DFT results

Formula & Case & Functional & Remark & Result \\
\hline
dried amorphous SiO2, with strained, exposed Si and 1.4 free OH per nm² & reaction Ge2H6 → Ge2H5* + H* (with the H going to the surface's O, opening one of the surface's Si-O bonds), 1.45 nm² cell & HSE06-D3(BJ)//r2SCAN+rVV10 & not checked against measurements; one patch of a glass that a learned potential made; the slab has a lower form & ΔE$_{r}$ for forming the adsorbed products from the non-interacting reactants -1.50 eV \\
SnCl$_{4}$/β-Si$_{3}$N$_{4}$(0001) with 6.0 NH$_{2}$ and 6.0 NH per nm² & adsorbed as the whole molecule, 0.67 per square nanometre & rev-vdW-DF2//r2SCAN+rVV10 & not checked against measurements & E$_{ad}$ (negative values indicate attraction to the surface) -1.00 eV \\
dissociative electron attachment to gas-phase HfCl$_{2}$(NH$_{2}$) yielding Cl⁻ and HfCl(NH$_{2}$) & - & B2GP-PLYP-D3(BJ)//ωB97X-D3(BJ) & not checked against measurements; the spin-orbit correction may lower a closed shell slightly too much & thermochemical threshold E$_{th}$(0 K) 1.71 eV \\
tetragonal strontium titanium trioxide & vacancy–H defect pair ($\mathrm{V_{Sr}}$–$\mathrm{H_{i}}$), charge 0, spin 1/2, about C1 symmetry, nucleus: O with 2 Ti at 1.88 to 1.98 Å and 3 Sr at 2.70 to 2.78 Å, 2.76 Å from the atom with the most spin & r2SCAN on HSE06 geometries & this charge is never the stable one; some of the distortion may be the host's own; the sign means little, as η is near 1 & oxygen-17 quadrupole coupling constant (QCC) -0.97 MHz \\